## monoclinic ZrO2 in No. 14, substitutional Re impurity at the Zr site, overall spin moment 2 μB when the defect charge is +1, 3 μB when it is 0
HSE06 + one-dimensional multiphonon theory results
remark: a lower electronic state was found; from an extrapolated curve; other routes probably dominate; near or past the s-wave limit, so it only shows fast capture; depends on where the coupling is taken; such values missed their lab check badly, and real capture can be far faster
direct MPE electron capture cross section at 300 K (initial charge +1): 4.7e-15 cm²
direct MPE electron capture cross section at 150 K (initial charge +1): 5.5e-15 cm²
direct MPE electron capture cross section at 450 K (initial charge +1): 5e-15 cm²
electron trapping coefficient at 300 K via direct multiphonon emission, trap charge state +1 prior to capture: 3.2e-08 cm³/s
activation energy of the electron capture cross-section near 300 K, charge state +1: 0.00 eV

## monoclinic (P21/c) HfO2 with Nd on 6.25% of the cation sites and compensating vacancies on 1.56% of the O sites, stress-free, one quasi-random Hf30Nd2O63 cell
r²SCAN results
⟨ε^S⟩, static relative permittivity: 18.1
lowest principal static dielectric constant at constant strain: 15.2
middle eigenvalue of the static dielectric tensor at fixed strain: 18.9
maximum principal static dielectric constant, strain-clamped: 20.3

## polar orthorhombic (Pca21) HfO2 with Ti on 25% of the cation sites, unstressed, one Hf24Ti8O64 SQS, uniform polarization inversion, SA-type oxygen displacement across the cation planes, Pbcm structure on the path
GGA-PBEsol results
remark: not checked against measurements
barrier height for polarization switching: 118.5 meV per formula unit
energy of the polarization-reversed state with respect to the starting state, for a fixed dopant arrangement: -2.2 meV per formula unit
Ps along c (ΔP/2): 70.4 μC/cm²

## cyclo[CH(CH3)CH2CH2CH2CH2]_ads → cyclo[C(CH3)CH2CH2CH2CH2]_ads + H_ads at the iridium (111) surface
optB88-vdW//rev-vdW-DF2 results
remark: the same calculation in rev-vdW-DF2 missed its lab check
activation energy (Ea) relative to the adsorbed reactant state: 0.90 eV
transition-state energy relative to the gas-phase reactant: 0.03 eV

## BH3 on hydroxylated anatase TiO2(001) with 4.7 terminal OH per nm², coverage 0.78 per nm², reacted: split into BH (on O) and H2 (unbound), 2 B-H bonds opened and 1 H-H bond formed
rev-vdW-DF2//r2SCAN+rVV10 results
remark: not checked against measurements; electrons probably enter the slab's conduction band, so it's sensitive to the cell and method; the real surface's reconstruction is left out; counts from the monomer, though the vapour can be largely dimers; other products may be lower
reactive chemisorption energy, gas-phase reference (negative = exothermic): -1.48 eV

## monoclinic (P21/c) HfO2 with Y on 6.25% of cation sites and F on 3.12% of anion sites, unstressed, disorder represented by a single Hf30Y2O62F2 quasirandom cell
HSE results
remark: not checked against measurements
pseudocubic lattice parameter, shortest axis: 5.153 Å
middle pseudocubic lattice parameter: 5.184 Å
longest pseudocubic lattice parameter: 5.326 Å

## D022 NbPd3 in I4/mmm, (001) top surface, current in that plane and perpendicular to [100], single crystal with fully diffuse surfaces
r2SCAN + a Boltzmann size-effect model results
remark: not checked against measurements; its bulk resistivity comes from a calculation that missed its lab check
295 K resistivity of a square nanowire, 5 nm × 5 nm cross-section: 29.8 micro-ohm cm
295 K resistivity of a square nanowire, 10 nm × 10 nm cross-section: 21.0 micro-ohm cm
295 K resistivity of a square nanowire, 20 nm × 20 nm cross-section: 16.2 micro-ohm cm

## cubic Y2O3 in No. 206, Zn interstitial defect
HSE results
remark: a lower state may be missing; a further charge may be stable; this method missed its lab check
most positive stable charge: 2 e

## H-terminated Ge(100)-(2×1) (one H per dimer atom), etch step (*Ge)2(*GeH)GeH + HF(g) + H2O(g) → (*Ge)2GeHF + *GeH2 + H2O(g) (HF breaking the Ge-Ge dimer bond, with H2O as the proton's relay), cell area 1.28 nm²
transition-state theory on r2SCAN+rVV10 results
remark: this method missed its lab check on barriers
log₁₀ of the surface reaction rate constant k (s⁻¹) from the adsorbed state at 25 °C: -11.6
log₁₀ of the surface reaction rate constant k (s⁻¹) from the adsorbed state at 250 °C: -1.6
log₁₀ of the surface reaction rate constant k (s⁻¹) from the adsorbed state at 600 °C: 3.7

## gaseous TaCl3, name: tantalum trichloride
ωB97X-D3(BJ) results
remark: a ground state's spin is unsure
tantalum–chlorine distance (centre to ligand): 2.258 Å
smallest Cl–Ta–Cl bond angle: 117 deg
largest Cl–Ta–Cl bond angle: 122 deg

## cation-codoped polar orthorhombic ZrO2 containing Y (12.5% of cation sites) and Nb (12.5% of cation sites), unstressed, disorder represented by a single Zr24Y4Nb4O64 quasirandom cell
HSE06 on r2SCAN+rVV10 geometries results
remark: not checked against measurements
calculated energy band gap (counting any defect levels): 4.59 eV

## amorphous indium gallium zinc oxide with an atomic ratio of In:Ga:Zn = 1:3:6, Zn atom (bonded to 4 O; 3.68 Å from the defect) at an O vacancy holding one H (charge -1; as H on metal; the missing O was bonded to 1 Ga and 3 Zn; nearest metals Ga at 1.8 Å, Zn at 1.9 Å, Zn at 2.2 Å, Zn at 2.6 Å and Zn at 3.3 Å)
HSE06 on r2SCAN geometries results
remark: such values missed their lab check; a learned potential made the glass; metals trap two of the electrons, and in HSE06 such forms are almost never as stable as charge +1; the sign means little, as η is near 1
⁶⁷Zn C_Q: -18.9 MHz

## monoclinic Hf0.5Zr0.5O2, space group P21/c, with Ti substituted on 9.38% of the cation sublattice, unstressed, disorder represented by a single Zr15Hf14Ti3O64 quasirandom cell
r2SCAN+rVV10 results
remark: not checked against measurements
pseudocubic lattice parameter, shortest axis: 5.082 Å
middle pseudocubic lattice parameter: 5.179 Å
longest pseudocubic lattice parameter: 5.264 Å

## substitutional Si on the S site in freestanding 2H-WS2 monolayer
rev-vdW-DF2 results
remark: such values missed their lab check
(+1/0) donor level above the valence band: -0.24 eV
(+1/0) donor level below the conduction band: 2.11 eV
vacuum-aligned ε(+1/0): -6.17 eV
(0/-1) acceptor level above the valence band: 0.71 eV
(0/-1) acceptor level below the conduction band: 1.16 eV
vacuum-aligned ε(0/-1): -5.22 eV

## solution-phase reaction H2O + SiHCl(SiH3)2 → HCl + SiH(OH)(SiH3)2 (solvent: water), 1 mol dm⁻³ in pure water, undissociated forms, no explicit solvent
ωB97M-V/SMD//B3LYP-D4 results
remark: checked against only a few measurements
Gibbs free energy of reaction at 25 °C: 16.6 kJ mol⁻¹
electronic energy difference ΔEel (products minus reactants): 31.0 kJ mol⁻¹

## GaN, N self-interstitial, charge +2, spin 1/2, about C1 symmetry, nucleus: Ga with 4 N at 1.91 to 1.96 Å, 4.64 Å from the atom with the most spin
PBEsol on HSE06 geometries results
remark: the isotropic part lacks core polarization
Fermi contact term for ⁶⁹Ga: 17.5 MHz
b(⁶⁹Ga) (axial hf term, A∥ = a + 2b): 1.81 MHz

## amorphous In-Ga-Zn oxide (In:Ga:Zn = 4:2:3), H atom (of a hydroxyl; nearest O at 0.975 and 1.88 Å; its O has Zn at 2.12 Å (which has 4 O), In at 2.22 Å (6 O), In at 2.38 Å (4 O)) at interstitial H (charge -1; as a hydroxyl; nearest metals Zn at 2.7 Å, Ga at 2.7 Å, Zn at 2.7 Å, In at 2.8 Å and In at 3.0 Å)
LAK on r2SCAN geometries results
remark: such values missed their lab check, which had only other elements; a learned potential made the glass; metals trap two of the electrons, and in HSE06 such forms are almost never as stable as charge +1; includes a lasting rearrangement of the glass
C_Q(²H): 0.261 MHz
quadrupole asymmetry parameter η: 0.04

## splitting of chemisorbed SiBr3I into adsorbed SiBr2I and a bromine adatom on Si-terminated Mo3Si(110)
rev-vdW-DF2 results
remark: not checked against measurements
ΔE_rxn (species adsorbed separately): -1.65 eV

## amorphous HfO2 between TiN(001) electrodes with 5.2 more O per nm², N atom (bonded to 6 Ti at 2.08 to 2.33 Å; 3.0 Å from the defect's centre; 2.1 Å into the electrode from the electrode's outer plane) at O on N's site (4.3 Å into the electrode from the electrode's outer plane) in a stack
PBEsol ΔSCF on r2SCAN geometries results
remark: atoms' shifts narrowly missed their lab check; one small model of the interface; the stack has a lower, rebuilt form
defect-induced shift in the N 1s binding energy of the same atom: 0.10 eV
initial-state component of the N 1s CLS vs. the same atom in the defect-free cell: 0.07 eV
core-hole screening contribution to the N 1s shift with respect to the same atom in the absence of the defect: 0.03 eV

## a-InGaZnO4 at a low density of 5.53 g/cm³, O atom (bonded to 3 In; 2.91 Å from the defect) at an O vacancy holding one H (charge +1; as H on metal; the missing O was bonded to 3 In and 1 Ga; nearest metals Ga at 1.9 Å, In at 2.2 Å, In at 2.4 Å, In at 2.6 Å and Zn at 3.3 Å)
r²SCAN results
remark: not checked against measurements; a learned potential made the glass; includes a lasting rearrangement of the glass; without the cell's charged background, about 0.2 eV higher per unit of positive charge; with the core hole its sign may differ
O 1s binding energy shift in the initial-state approximation, relative to the O mean in the pristine film: -0.36 eV
initial-state O 1s core-level binding energy shift relative to the same atom in the defect-free structure: 0.04 eV

## ZrSi2 in No. 63, substitutional Al impurity at the Zr site
LAK + defect scattering theory results
remark: not checked against measurements
Tr(Δρ0)/(3c) (c → 0): 42.0 μΩ cm per at.%

## amorphous indium gallium zinc oxide with an atomic ratio of In:Ga:Zn = 5:1:3, In atom (bonded to 6 O at 2.04 to 2.49 Å), pristine, quenched model 2
r²SCAN results
remark: such values missed their lab check, which had only other elements; a learned potential made the glass
¹¹⁵In C_Q: 281 MHz
quadrupole asymmetry parameter η: 0.72

## polar orthorhombic (Pca21) ZrO2 with La on 12.5% of the cation sites and F on 6.25% of the anion sites, stress-free, one quasi-random Zr28La4O60F4 cell, single domain, axis 1 the long one and 3 along the polarization as counted from fluorite
r²SCAN results
remark: not checked against measurements
piezoelectric stress constant e33: -1.28 C/m²
piezoelectric stress constant e31: -1.93 C/m²
piezoelectric stress constant e32: -1.43 C/m²
piezoelectric stress constant e15: -0.30 C/m²
piezoelectric stress constant e24: 0.60 C/m²

## Mg(NH2) + Br channel of gas-phase MgBr(NH2) dissociation
ωB97M-V//ωB97X-D3(BJ) results
remark: not checked against measurements
BDE at 0 K: 4.25 eV

## two-atom system of uncharged Be and Bi in free space, lowest state found, referenced to the free atoms
scalar-relativistic CCSD(T) results
remark: not checked against measurements
potential energy of interaction with the atoms 0.3 Å apart: 2208.8 eV
potential energy of interaction with the atoms 0.35 Å apart: 1516.3 eV
potential energy of interaction with the atoms 0.4 Å apart: 1072.5 eV
potential energy of interaction with the atoms 0.45 Å apart: 782.5 eV
potential energy of interaction with the atoms 0.5 Å apart: 586.6 eV
potential energy of interaction with the atoms 0.6 Å apart: 347.5 eV

## reaction Ru(cymene)(chd)* → Ru(cymene)* + chd* on Ru(0001) precovered with 5.0 H per nm², 1.59 nm² cell, chd: 1,3-cyclohexadiene, cymene: p-cymene
rev-vdW-DF2 results
remark: this method missed its lab check on clean surfaces' barriers; the search may have missed a lower arrangement of the layer; the path may rise further; any barrier to entering the layer is left out; only an estimate, as no saddle converged
transition-state energy relative to the gas-phase reactant: -0.56 eV

## alpha-AlF3 (01-12) slab with one surplus AlF3 formula unit on the surface, ligand transfer F* + TiCl4 → Cl* + TiFCl3, which hands Cl to the added Al atom (originally bonded to 5 F), 1.92 nm² supercell
r2SCAN+rVV10 results
new Cl–Al bond length in the product: 2.06 Å

## GaAs(110)-supported Au_6 cluster (bare support), most stable cluster geometry obtained, surface reaction not included
GGA-PBEsol results
remark: the same calculation in r2SCAN+rVV10 missed its lab check; the flat form isn't level
per-atom dissociation energy of the supported cluster into isolated adatoms: 0.65 eV
formation energy per atom with respect to bulk metal: 0.58 eV
per-atom atomization energy of the supported cluster, to free atoms and the bare surface: 3.16 eV
splitting energy into 4-atom + 2-atom adsorbed clusters: 0.58 eV
splitting energy into 3-atom + 3-atom adsorbed clusters: 0.23 eV

## α-cristobalite SiO2 (101) with a trimethylsiloxy grafting density of 2.4 nm⁻² and a surface OH density of 2.4 nm⁻², C atom (in C4F6; bonded to F and 2 C, and to Si of the surface) of reacted hexafluorobutadiene (turned into C5H3F6 (with CH3 from the slab, on Si)), coverage 0.61 × 10¹⁴ cm⁻²
r2SCAN+rVV10 results
remark: one of several forms of this termination; other products may be lower
bond length d(C-F): 1.42 Å
length of the shortest carbon–carbon bond: 1.49 Å
longest C–C bond length: 1.53 Å
C–Si(surf) bond length: 1.97 Å
Δz above the uppermost heavy atom of the adsorbate-free surface: -1.0 Å

## TiN(100) (clean surface), reaction HfCl4 → HfCl3* + Cl* at a full inhibitor layer of acetylacetone (enol) (bound by Hacac → C5H7O2* + ½ H2; 3.4 per nm²), less one molecule per cell,, 1.78 nm² slab cell, gas phase at 10 Pa
transition-state theory on rev-vdW-DF2//r2SCAN+rVV10 results
remark: not checked against measurements; from a constrained structure, not a true saddle; the rate leaves out the wait in a deeper state, so may be far too fast; the top may be a constrained point on the way into the layer; with estimated vibrations
log10 of the net turnover frequency in s⁻¹ at 150 °C, neglecting competing reactions: 4.2
log10 of the net turnover frequency in s⁻¹ at 250 °C, neglecting competing reactions: 4.1
log10 of the net turnover frequency in s⁻¹ at 350 °C, neglecting competing reactions: 3.9

## ZrN in No. 225, vacancy-assisted Zn migration, N-site substitutional–vacancy pair, vacancy also on the N site
RPBE on r2SCAN geometries results
remark: the same calculation in r2SCAN missed its lab check
Q at fixed vacancy concentration: 2.70 eV

## Ti⁺ + H + 2e⁻ channel of gas-phase TiH electron ionization
PBE0-D3(BJ)//ωB97X-D3(BJ) results
remark: not checked against measurements
thermochemical onset at 0 K: 8.97 eV